compound & symmetry & case & method & remark & result \\
\hline
rhombohedral lanthanum aluminate & - & H–Mg complex (H_i–Mg_Al), defect charge of 0 & DFT-r2SCAN & such values missed their lab check, which had only other elements & Al 2p initial-state CLS (binding-energy scale, perfect-crystal reference) of one atom at a distance of 4.2 Å from the defect centre -0.19 eV; Al 2p initial-state CLS (binding-energy scale, perfect-crystal reference) of one atom at a distance of 4.6 Å from the defect centre -0.21 eV \\
baddeleyite-type hafnium oxide & - & vacancy–N complex (v_O–N_O), O sites: CN = 3 to Hf, d_avg = 2.08 Å, and CN = 3 to Hf, d_avg = 2.08 Å, M = 1 μB (q = +2), 0 μB (q = +1), metastable at q = +1 & HISS & one charge is never the lowest (negative U); this method missed its lab check & E(+2/+1) - E_VBM 2.53 eV; E_CBM - E(+2/+1) 4.05 eV \\
4H polytype of SiC (P6₃mc) with sulfur substituted for 6.25% of its silicon atoms (3.0×10²¹ dopants per cm³) & - & ordered array of neutral impurities on quasi-cubic (k) sites, 4 nearest-neighbor C, pure host's r2SCAN lattice, local symmetry C1h, spin-orbit coupling neglected & TASK on r2SCAN geometries & not checked against measurements & ΔE_VBM (doped minus undoped, host cores aligned) 0.025 eV; spectral weight PKm(k) of the valence band edge state 81 %; S character at the top of the valence band 3.6 %; shift of the conduction band minimum on doping, referenced to the host atomic cores -0.064 eV; remaining spectral weight at the bottom of the conduction band 87 %; S-projected weight of the conduction-band edge 12 % \\
(101) surface of α-cristobalite SiO2 with a single-silanol density of 4.9 nm⁻² & - & Cu atom (in C5H7CuO2; bonded to 2 O, and to O of the surface) of the adsorbed product of the step O-H* + Cu(acac)2 → O-Cu(acac)* + Hacac, adsorbed at an areal density of 0.61/nm² & r2SCAN ΔSCF on r2SCAN+rVV10 geometries & its lab check passed, but had no case like this; its calibration, in a metal, may not carry over; the product may have lower forms; less sure, as electrons probably drifted into a level that the hole pulls down; about the mean of a spin-split line; less sure for a transition metal in a compound & Cu 2p3/2 BE (vs. E_vac of the adsorbate-free surface, one-point calibration to experiment) 939.38 eV \\
Si–Ge oxidation reaction between HO2⁻ and the SiF3–Ge(GeH3)3 molecular cluster model of SiGe in aqueous solution & - & 3 additional explicit water molecules, 1 M etchant, stepwise oxidation, alternative to the lowest pathway found & PBE0-D3(BJ)/SMD//B3LYP-D4 & this method missed its lab check; rough, as a constrained structure stands in for a saddle; ωB97M-V's barriers for Ge and SiGe are far above those from measured etch rates & overall free-energy barrier ΔG‡ (25 °C, largest climb from the reactants or any earlier minimum) 54.5 kJ/mol \\
bare (0001) β-Si3N4 & - & O atom (bonded to C and Ti; one of 2 alike) of intact adsorbed Ti(OiPr)4, adsorbed at an areal density of 0.67/nm² & r2SCAN ΔSCF on r2SCAN+rVV10 geometries & not checked against measurements; the surface is metastable, as it has a lower form & O 1s binding energy shift referenced to the O bonded to C and Ti in gas-phase TTIP 0.75 eV; initial-state part of the O 1s shift (relative to O bonded to C and Ti in gaseous Ti(OiPr)4) 1.90 eV; final-state (screening) part of the O 1s shift (relative to O bonded to C and Ti in gaseous Ti(OiPr)4) -1.15 eV \\
gas-phase protolysis Ru(CH3)Cp(CO)2 + HBr → RuCpBr(CO)2 + CH4 & - & - & ωB97M-V//ωB97X-D3(BJ) & - & κ_Eckart (highest TS, 100 °C) 2.9; κ_Eckart (highest TS, 200 °C) 1.9; κ_Eckart (highest TS, 300 °C) 1.5; κ_Eckart (highest TS, 400 °C) 1.3 \\
elementary step N2O(ad) → NO(ad) + N(ad) on acac-modified Rh(111) (ligand density 1.9 nm⁻²) & - & 1.57 nm² cell, acac: acetylacetonate & RPBE//rev-vdW-DF2 & the clean surface's cell may differ in width & coverage-induced shift of the transition-state energy from its clean-surface value, both relative to the gas phase 0.16 eV \\
amorphous In-Ga oxide (In:Ga = 1:5) & - & O atom (neighbours Ga at 1.86 Å (which has 4 O), Ga at 1.93 Å (5 O), In at 2.06 Å (5 O); 3.76 Å from the defect) at an O vacancy (charge 0; the missing O was bonded to 3 Ga; nearest metals Ga at 1.5 Å, Ga at 1.6 Å, Ga at 2.3 Å, In at 3.5 Å and Ga at 3.7 Å), 1 eV broadening, energy scale calibrated to ZnO's measured peak & LAK with a full core hole on r2SCAN geometries & such values missed their lab check; a learned potential made the glass & O K-edge absorption onset at a cross section of 0.25 Mb 532.22 eV; E_centroid (O K-edge XAS, 528–548 eV) 538.58 eV; O K-edge XAS peak position (1st of 2 peaks) 535.1 eV; hν at the 2nd of 2 O K-edge absorption maxima 541.0 eV \\
WSi2 & I4/mmm & Os on Si's site & RPBE on r2SCAN geometries & not checked against measurements; may not be converged with the cell's size & solution energy of Os relative to bulk Os and bulk Si 3.43 eV \\
hexagonal La2O3 & P-3m1 & Ge on La's site next to a vacancy of La, charge -1, spin 1/2, about C1 symmetry, nucleus: O with 1 Ge at 1.76 Å and 3 La at 2.56 to 2.95 Å, 2.66 Å from the atom with the most spin & PBEsol on HSE06 geometries & this charge is never the stable one & ¹⁷O Fermi contact term -12.9 MHz; A_dip(¹⁷O) (A∥ = A_iso + 2A_dip) -20.4 MHz; electric quadrupole interaction constant eQV_zz/h of O-17 -5.07 MHz; Voronoi atomic spin population ρ 0.132 electrons \\
a-In2O3 & - & O atom (of a hydroxyl; neighbours In at 2.14 Å (which has 5 O), In at 2.27 Å (6 O), In at 2.42 Å (6 O); H at 1.015 Å; 1.02 Å from the defect) at interstitial H (charge +1; as a hydroxyl; nearest metals In at 2.5 Å, In at 2.6 Å, In at 2.7 Å, In at 2.8 Å and In at 2.9 Å), spectrum broadened by 1 eV, photon energies calibrated using the experimental ZnO peak & r2SCAN with half a core hole & such values missed their lab check; a learned potential made the glass & O K-edge absorption onset at a cross section of 0.25 Mb 533.10 eV; E_centroid (O K-edge XAS, 528–548 eV) 539.58 eV; O K-edge XAS peak position (1st of 2 peaks) 535.1 eV; hν at the 2nd of 2 O K-edge absorption maxima 540.0 eV \\
complexation reaction [Ge(OH)4] + C9H7NO ⇌ [Ge(C9H6NO)(OH)3] + H2O in aqueous medium & - & ligand, in any protonation state: 8-hydroxyquinolinate & LC-ωPBE-D3(BJ)/SMD//B3LYP-D4 with no outer waters & not checked against measurements, and ωB97M-V/SMD's mean absolute error on binding constants is 9.3 log units & log Keq at 25 °C 1.7 \\
4H-silicon carbide & - & C–S complex (C_i–S_C), C_h site, net magnetic moment 0 μB when the charge is 0 and 1 μB when it is -1 & DD-r2SCAN & it has rearranged away from the named sites; such values missed their lab check & relaxation energy in charge state 0, from the equilibrium geometry of charge state -1 0.55 eV; mean number of phonons emitted (Huang–Rhys factor) on relaxing in charge state 0 from the charge -1 geometry 9.0; effective harmonic phonon energy of the q = 0 potential energy curve in the 0/-1 configuration coordinate diagram 55 meV; effective harmonic phonon energy of the q = -1 potential energy curve in the 0/-1 configuration coordinate diagram 55 meV; PL FWHM (0 K, hole capture, initial charge -1) 0.44 eV \\
Pt(001) top electrode / P4mm PbTiO3(001) / SrO-terminated SrRuO3(001) bottom electrode stack under short-circuit conditions & - & 17 cation planes thick, ending in TiO2, cubic perovskite SrRuO3 and fcc Pt strained to fit the film, abrupt single-domain model, polarized away from the top interface, reached by spontaneous reversal from the opposite polarity, planes counted from the interface that the polarization points away from & r2SCAN+rVV10 & not checked against measurements & layer-resolved out-of-plane cation–anion polar shift (cation layer 1) 0.21 Å; layer-resolved out-of-plane cation–anion polar shift (cation layer 2) 0.32 Å; layer-resolved out-of-plane cation–anion polar shift (cation layer 3) 0.27 Å; layer-resolved out-of-plane cation–anion polar shift (cation layer 4) 0.34 Å; layer-resolved out-of-plane cation–anion polar shift (cation layer 5) 0.27 Å; layer-resolved out-of-plane cation–anion polar shift (cation layer 6) 0.34 Å \\
Mo3Si & Pm-3n & free-standing 0.74 nm thick (111) film, 11 atomic layers, both faces Si-terminated & RPBE on rescaled r2SCAN geometries & this method missed its lab check on elements' work functions & electron work function 4.17 eV \\
Ge (germanium) & - & vacancy–P complex (v_Ge–P_Ge), ground-state configuration in each charge state & DD-r2SCAN & the spin is unsure & minimum principal component of the elastic dipole tensor, charge state -1, Fermi level at the valence band maximum (positive for expansion) -13.0 eV; intermediate principal component of the defect elastic dipole in charge state -1, Fermi energy at the valence-band maximum, positive for a defect that expands the host -13.0 eV; P_max(q = -1, EF = E_VBM), largest eigenvalue of the elastic dipole tensor (positive = expansion) -1.0 eV \\
Ge interstitial in a-SiOCN with 11% H & - & defect charge +1, EF at mid-gap, mean over cells (lowest-energy site in each) & DFT-r2SCAN & not checked against measurements; the glass is a bond-switching model & solution energy with bulk germanium as the reference state 2.79 eV; insertion energy relative to an isolated Ge atom -1.08 eV \\
Sr-alloyed rock-salt CaO containing 2 Sr in place of Ca per 16 formula units & - & one quasi-random cell, stress-free, space group Fmmm, pseudocubic axes a ≤ b ≤ c & PBEsol on r2SCAN+rVV10 geometries & this method missed its lab check & optical dielectric constant ε_opt (E ∥ a) 3.86; ε∞ along b 3.86; optical-frequency dielectric constant for E ∥ c 3.86 \\
amorphous In-Ga-O with In:Ga = 3:1 & - & In atom (bonded to 5 O at 2.05 to 2.30 Å), defect-free, melt-quenched sample 5 & HSE06 on r2SCAN geometries & such values missed their lab check, which had only other elements; a learned potential made the glass; the sign means little, as η is near 1 & ¹¹⁵In quadrupolar coupling constant C_Q -317 MHz \\
vacant O site near the interface of SiO2 on 4H-SiC (0001) and (000-1) & - & 3.5 Å into the amorphous SiO2 from interface 1, the Si face, (0001), of 4H-SiC against SiO2, total charge 0, reaction: Si-Si + a free H atom → Si• + H-Si, or a bridge of H & RPBE + transition-state theory with a kT/h prefactor & one path at one site in one model; the products have a lower arrangement; not checked against measurements & base-10 logarithm of the reverse rate constant (s⁻¹) including zero-point energy at 125 °C -8.7; base-10 logarithm of the reverse rate constant (s⁻¹) including zero-point energy at 400 °C 0.4 \\
Sc(cyclo[C(CH2)CHCHCHCH])(MeCp) adsorbed on Sc/Si-terminated ScSi(010) (axes c < a < b) & - & - & rev-vdW-DF2 & - & d_Sc–H of the adsorbed species 2.13 Å \\
slab model of the orthorhombic Pca21 ZrO2 (111) surface (free-standing, 6 cation layers) & - & c as the polar axis, per 1×2 cell of area 92 Å²: 2 Y replacing Zr in the innermost layers, 1 O missing, negative surface decorated with 2 H⁺ and positive surface with as many OH⁻ & r2SCAN on r2SCAN+rVV10 geometries & not checked against measurements; sensitive to the arrangement of H; its sign can depend on which middle layer the dopants took & dopant-induced shift in the vacuum-level step ΔE_vac (P+ surface minus P− surface) -0.35 eV \\
gas-phase reaction Hf(N(CH3)2)3Cp + Si(NH2)4 → Hf(N(CH3)2)3(NH2) + Si(NH2)3(cyclo[CHCHCHCHCH]) & - & second reactant: a molecular model of an amino group; surface modeled: silicon nitride & PW6B95-D3(BJ)//ωB97X-D3(BJ) & not checked against measurements; the saddle lies below the separated products; another of the model's groups binds in the highest saddle, which may lie too low & singlet TS enthalpy relative to isolated reactants (T = 298 K) 72.4 kJ/mol \\